Computed values

## MgGeBi<sub>2</sub> in R-3m
r2SCAN+rVV10 results
crystallographic density D<sub>x</sub>: 7.30 g/cm^3
signed distance to the hull of all other phases (positive above): 94 meV/atom
cohesive energy E<sub>c</sub>: 2.78 eV/atom
Fermi-level density of states: 0.25 per eV per atom

## Ni<sub>3</sub>CoFeRuO<sub>8</sub> in R3m
r2SCAN+U results
crystallographic density D<sub>x</sub>: 5.85 g/cm^3

## Lu<sub>3</sub>Be<sub>2</sub>Si<sub>3</sub> in Cmcm
r2SCAN results
crystallographic density D<sub>x</sub>: 7.76 g/cm^3
signed distance to the hull of all other phases (positive above): 136 meV/atom
cohesive energy E<sub>c</sub>: 4.90 eV/atom
Fermi-level density of states: 0.33 per eV per atom

## NaBaTi<sub>5</sub>OsO<sub>14</sub> in R3m
r2SCAN+U results
crystallographic density D<sub>x</sub>: 5.44 g/cm^3
signed distance to the hull of all other phases (positive above): 84 meV/atom

## Mn<sub>2</sub>OBr<sub>2</sub> in I4/mmm
r2SCAN+U+rVV10 results
crystallographic density D<sub>x</sub>: 4.49 g/cm^3

## Ag2InAs in Pmm2
r2SCAN+rVV10 results
crystallographic density D<sub>x</sub>: 7.45 g/cm^3
signed distance to the hull of all other phases (positive above): 107 meV/atom
cohesive energy E<sub>c</sub>: 3.08 eV/atom
Fermi-level density of states: 0.19 per eV per atom

## MoCrGa8 in Pm-3m
r2SCAN results
crystallographic density D<sub>x</sub>: 6.26 g/cm^3
signed distance to the hull of all other phases (positive above): 0 meV/atom
cohesive energy E<sub>c</sub>: 3.32 eV/atom
Fermi-level density of states: 0.06 per eV per atom

## LaCo<sub>2</sub>F<sub>7</sub> in P2<sub>1</sub>
r2SCAN+U results
crystallographic density D<sub>x</sub>: 5.05 g/cm^3
signed distance to the hull of all other phases (positive above): 30 meV/atom

## CoSnSi<sub>2</sub> in P-3
r2SCAN results
crystallographic density D<sub>x</sub>: 5.58 g/cm^3
signed distance to the hull of all other phases (positive above): 83 meV/atom
cohesive energy E<sub>c</sub>: 4.55 eV/atom
Fermi-level density of states: 0.26 per eV per atom

## Sr<sub>5</sub>C<sub>2</sub>Te in Cm
r2SCAN results
crystallographic density D<sub>x</sub>: 3.23 g/cm^3
signed distance to the hull of all other phases (positive above): 149 meV/atom
cohesive energy E<sub>c</sub>: 3.74 eV/atom
Fermi-level density of states: 0.10 per eV per atom

## CrGe<sub>4</sub> in I4/mmm
r2SCAN results
crystallographic density D<sub>x</sub>: 6.34 g/cm^3
signed distance to the hull of all other phases (positive above): 157 meV/atom
cohesive energy E<sub>c</sub>: 3.65 eV/atom
Fermi-level density of states: 0.38 per eV per atom

## GeIr2O7 in P42/mnm
r2SCAN+rVV10 results
crystallographic density D<sub>x</sub>: 8.96 g/cm^3
signed distance to the hull of all other phases (positive above): 58 meV/atom
cohesive energy E<sub>c</sub>: 5.03 eV/atom
Fermi-level density of states: 0.31 per eV per atom

## BaGa2GeSe6 in P4212, no spin
r2SCAN results
crystallographic density D<sub>x</sub>: 4.48 g/cm^3
cohesive energy E<sub>c</sub>: 3.65 eV/atom
measured: BaGa2GeSe6 (trigonal, R3): density = 5.201 g/cm³ (X-ray density)

## TaVO5 in P4/n
r2SCAN results
crystallographic density D<sub>x</sub>: 5.70 g/cm^3
signed distance to the hull of all other phases (positive above): 26 meV/atom
cohesive energy E<sub>c</sub>: 6.64 eV/atom

## HfW<sub>4</sub>O<sub>12</sub> in I4/mmm
r2SCAN+U results
crystallographic density D<sub>x</sub>: 8.52 g/cm^3
signed distance to the hull of all other phases (positive above): 119 meV/atom

## MnNb7S4 in P4mm
r2SCAN+rVV10 results
crystallographic density D<sub>x</sub>: 6.88 g/cm^3
signed distance to the hull of all other phases (positive above): 98 meV/atom
cohesive energy E<sub>c</sub>: 5.99 eV/atom
Fermi-level density of states: 0.58 per eV per atom

## HgGa2S2 in R-3m
r2SCAN+rVV10 results
crystallographic density D<sub>x</sub>: 5.87 g/cm^3
signed distance to the hull of all other phases (positive above): 12 meV/atom
cohesive energy E<sub>c</sub>: 3.20 eV/atom

## CaYMnZrO<sub>6</sub> in Cc
r2SCAN results
crystallographic density D<sub>x</sub>: 5.01 g/cm^3
signed distance to the hull of all other phases (positive above): 76 meV/atom
cohesive energy E<sub>c</sub>: 6.46 eV/atom

## Ti<sub>2</sub>RuO<sub>7</sub> in P2<sub>1</sub>/c
r2SCAN+rVV10 results
crystallographic density D<sub>x</sub>: 4.88 g/cm^3
signed distance to the hull of all other phases (positive above): 46 meV/atom
cohesive energy E<sub>c</sub>: 6.01 eV/atom
Fermi-level density of states: 0.11 per eV per atom

## Zr<sub>3</sub>Si<sub>2</sub> in P4/mbm
r2SCAN results
crystallographic density D<sub>x</sub>: 5.85 g/cm^3
cohesive energy E<sub>c</sub>: 6.21 eV/atom
Fermi-level density of states: 0.762 per eV per atom
measured: density = 5.86 g/cm³ (D5_a tetragonal)

## RhSiSe<sub>3</sub>Cl in P3m1
r2SCAN+rVV10 results
crystallographic density D<sub>x</sub>: 5.24 g/cm^3
signed distance to the hull of all other phases (positive above): 160 meV/atom
cohesive energy E<sub>c</sub>: 3.92 eV/atom

## Cr<sub>6</sub>Pt in R-3
r2SCAN results
crystallographic density D<sub>x</sub>: 8.70 g/cm^3
signed distance to the hull of all other phases (positive above): 106 meV/atom
cohesive energy E<sub>c</sub>: 3.83 eV/atom
Fermi-level density of states: 0.54 per eV per atom

## BaTaO<sub>2</sub>N in Pmc2<sub>1</sub>
r2SCAN+rVV10 results
crystallographic density D<sub>x</sub>: 8.70 g/cm^3
signed distance to the hull of all other phases (positive above): 8 meV/atom
cohesive energy E<sub>c</sub>: 6.94 eV/atom

## ScRhCu<sub>2</sub> in P3
r2SCAN results
crystallographic density D<sub>x</sub>: 8.09 g/cm^3
signed distance to the hull of all other phases (positive above): 37 meV/atom
cohesive energy E<sub>c</sub>: 4.81 eV/atom
Fermi-level density of states: 0.30 per eV per atom